First-principles data

Task: estimate the rev-vdW-DF2//r2SCAN+rVV10 result for WCl5 adsorbed on a full inhibitor layer of aniline (bound by aniline → C6H6N* + ½ H2; 2.0 per nm²), less one molecule per cell, on bare W(110) (1.48 nm² cell) (remark: not checked against measurements).
Answer: energy change on adsorption of the intact molecule (negative if bound) -6.07 eV

Task: estimate the rev-vdW-DF2//r2SCAN+rVV10 result for (1-ethyl-1,4-cyclohexadiene)(ethylbenzene)ruthenium adsorbed on a full inhibitor layer of (dimethylamino)trimethylsilane (bound by SiMe3(NMe2) → SiC5H14N* + ½ H2; 1.9 per nm²), less one molecule per cell, on bare Ru(0001) surface (A = 1.57 nm² per cell) (remark: not checked against measurements).
Answer: energy change on adsorption of the intact molecule (negative if bound) -1.19 eV

Task: estimate the optB88-vdW//r2SCAN+rVV10 result for MoO2Cl2 adsorbed on a full inhibitor layer of (3-aminopropyl)triethoxysilane (bound by APTES + H* → SiC7H18NO2* + C2H6O; 1.4 per nm²) on amorphous SiO2 with 4.1 OH per nm² (1.45 nm² cell) (remark: not checked against measurements; one patch of a glass that a learned potential made; the slab has a lower form).
Answer: energy change on adsorption of the intact molecule (negative if bound) -1.02 eV